First-principles data

crystal & case & theory & remark & result \\
\hline
α-cristobalite SiO$_{2}$(101) with 4.9 Q³ silanols/nm² & O atom (in C9H23HfN2O; bonded to C and Hf; accepting an H bond from O) of the adsorbed product of the step O-Hf(NEtMe)3* + iPrOH → O-Hf(NEtMe)2(OiPr)* + HNEtMe (earlier: Hf(NEtMe)4 binds at O-H and loses NEtMe as HNEtMe), surface coverage 0.61 nm⁻² & r2SCAN+rVV10 & the product may have lower forms & bond length O-C 1.43 Å; bond length O-Hf 1.98 Å; hydrogen-bond length from H to its acceptor (accepted from O) 1.64 Å; height above the adsorbate-free surface's top heavy atom 1.4 Å \\
amorphous Al2O3 with 7.2 F per nm² & O atom (bonded to C, and to Al of the surface) of intact adsorbed CoCp(CO)2, coverage 0.90 per nm² & r2SCAN+rVV10 & one small patch, and a learned potential made the glass; the surface is metastable, as it has a lower form; a bond of the surface opens & bond length O-C 1.18 Å; bond length O-Al (to the surface) 1.99 Å; height above the adsorbate-free surface's top heavy atom 0.2 Å \\
H/Si(100)-(2×1) (1 ML, one H per dimer atom) & O atom (in CO2; bonded to C, and to Si of the surface) of reacted CO2 (inserted into a surface Si-Si bond), surface coverage 0.85 nm⁻² & r2SCAN+rVV10 & other products may be lower & bond length O-C 1.36 Å; bond length O-Si (to the surface) 1.67 Å; height above the adsorbate-free surface's top heavy atom 1.3 Å \\
0.5 ML O(3-fold hollow)/Mo(110)-(2×1) & O atom (bonded to C and Hf, and to Mo of the surface) of intact adsorbed Hf(OMe)4, surface coverage 0.89 nm⁻² & r2SCAN+rVV10 & - & bond length O-C 1.43 Å; bond length O-Hf 2.11 Å; bond length O-Mo (to the surface) 2.18 Å; height above the adsorbate-free surface's top heavy atom 1.1 Å \\
amorphous Si3N4 with 4.3 NH2 and 4.3 NH per nm² & O atom (in C2F3O2; bonded to C, and to Si of the surface) of reacted CF3COOH (split into C2F3O2 (on Si) and H (on N)), coverage 0.86 per nm² & r2SCAN+rVV10 & one small patch, and a learned potential made the glass; the surface is metastable, as it has a lower form; other products may be lower & bond length O-C 1.31 Å; bond length O-Si (to the surface) 1.73 Å; height above the adsorbate-free surface's top heavy atom 0.0 Å \\
hydroxylated ($\bar{1}$11) face of monoclinic-phase HfO$_{2}$ bearing 2.3 terminal and 2.3 bridging OH groups per square nanometer & O atom (in C2H3O2; bonded to C, and to Hf of the surface; one of 2 alike) of reacted acetic acid (split into C2H3O2 (on Hf) and H (on O)), surface coverage 0.76 nm⁻² & r2SCAN+rVV10 & other products may be lower & bond length O-C 1.25 Å; bond length O-Hf (to the surface) 2.20 Å; height above the adsorbate-free surface's top heavy atom 0.3 Å \\
pristine Ru(0001) & O atom (in C9H10O3Ru; bonded to C) of reacted tricarbonyl(2,3-dimethylbutadiene)ruthenium (split into C8H10O2Ru (on Ru) and CO (on Ru)), surface coverage 0.99 nm⁻² & r2SCAN+rVV10 & other products may be lower & bond length O-C 1.15 Å; height above the adsorbate-free surface's top heavy atom 4.4 Å \\